When EuZnGe (space group P6_3/mmc) is calculated with r²SCAN+rVV10, the shear modulus is 46 GPa and the Young's modulus is 109 GPa. When NbSn (11-22) (space group P6_3/mmc) is calculated with r²SCAN, the surface energy is 0.39 J/m2.